{"formula": "β-Si3N4", "case": "Fe at the Si position, charge +1, spin 5/2, about Cs symmetry, nucleus: Si with 4 N at 1.72 to 1.74 Å, 3.1 Å from the atom with the most spin, mean of 2 alike", "xc": "PBEsol on HSE06 geometries", "remark": "a state with opposed spins is lower; not HSE06's ground state; not a gapped ground state in this method", "net spin on the atom (in its Voronoi cell) [electrons]": 0.012}
{"formula": "gaseous RhMeCl2⁺", "case": "doublet, cation of: dichloro(methyl)rhodium", "xc": "ωB97X-D3(BJ)", "remark": "a ground state's spin is unsure", "zero-point energy [eV]": 1.059, "lowest harmonic wavenumber [cm-1]": 114, "highest harmonic wavenumber [cm-1]": 3235}